DFT results

ωB97X-D3(BJ) predicts that the formation of Zr(SiF<sub>3</sub>)F<sub>3</sub> from ZrF<sub>4</sub> and SiF<sub>2</sub> via gas-phase insertion (remark: a species has a lower isomer) has a Hirshfeld charge on Zr in the product of 0.93 e and a Hirshfeld charge on Si in the product of 0.40 e.